Calculated properties

PBEsol gives Cs₂KLa₃S₆ in C2/m a mean distance from K to its 6 nearest neighbours of 3.401 Å and a mean distance from Cs to its 6 nearest neighbours of 3.437 Å.